Calculated properties

formula	symmetry	system	functional	result
tetragonal K$_{2}$Mg$_{2}$PBi	P4mm	-	GGA-PBEsol	lowest optical phonon at the zone centre (negative if imaginary) 79.33 cm⁻¹
trigonal lanthanum zirconium niobium oxide (LaZrNbO$_{6}$)	P312	-	r²SCAN	lowest optical phonon at the zone centre (negative if imaginary) 61.24 cm⁻¹; mean electronic relative permittivity 4.380; long-wavelength refractive index (mean over directions) 2.093; birefringence (extraordinary less ordinary index) -0.197
monoclinic barium magnesium arsenide (Ba$_{3}$Mg$_{2}$As$_{4}$)	C2/m	under 1.5 GPa	r²SCAN	lowest optical phonon at the zone centre (negative if imaginary) 58.31 cm⁻¹
Ca3AuN	Pm-3m	-	optB86b-vdW	lowest optical phonon at the zone centre (negative if imaginary) 70.44 cm⁻¹